Within ωB97X-D3(BJ), gaseous InCl2(OSiMe3)⁻ (doublet, anion of: dichloro(trimethylsiloxo)indium) is found to have an In partial atomic charge (Hirshfeld) of 0.33 e, a Hirshfeld (stockholder) charge of each Cl atom of -0.39 e, a Hirshfeld charge on the trimethylsiloxo ligand of -0.54 e, a Hirshfeld spin population ρ_spin(In) of 0.72, a Hirshfeld spin density on each chlorine atom of 0.10 and a Hirshfeld spin population on the trimethylsiloxo ligand of 0.07.
the cyclo-C(CHC)CHCHCHCH adsorption structure on Ir(111) was studied in rev-vdW-DF2, where its q_Bader(ads) equals -0.45 e, its work function change upon adsorption at one adsorbate per 1.03 nm² equals -1.18 eV and its ω_max of the adsorbate (harmonic) equals 3105 cm-1.